Formula	Space group	Case	Theory	Calculated absorption onset relative to the band gap with spin–orbit coupling [eV]	Real part of the complex refractive index at 589 nm including spin-orbit effects	Birefringence at 589 nm with SOC
Na3Cu3SeS2	No. 63	gap: HSE06, wavelength: 589, thickness: 500	an independent-particle absorption spectrum with spin-orbit coupling (r²SCAN, with HSE06's shift)	0.00	2.62	0.584
Rb2Te2	No. 55	gap: HSE06, wavelength: 589, thickness: 500	an independent-particle absorption spectrum with spin-orbit coupling (r²SCAN, with HSE06's shift)	0.31	2.26	0.392
Ga4Ge2As4H5BrCl4	P3m1	gap: HSE06, wavelength: 589, thickness: 500	an independent-particle absorption spectrum with spin-orbit coupling (r²SCAN, with HSE06's shift)	0.19	2.64	0.705
2H ε-GaSe	-	gap: HSE06, wavelength: 589, thickness: 500	an independent-particle absorption spectrum with spin-orbit coupling (r²SCAN, with HSE06's shift)	0.26	2.89	0.012
Ga5As5H5IBr4	No. 8	gap: HSE06, wavelength: 589, thickness: 500	an independent-particle absorption spectrum with spin-orbit coupling (r²SCAN, with HSE06's shift)	0.35	2.61	0.461
ZnGa4Se5	P-3m1	gap: HSE06, wavelength: 589, thickness: 500	an independent-particle absorption spectrum with spin-orbit coupling (r²SCAN, with HSE06's shift)	0.14	2.82	0.007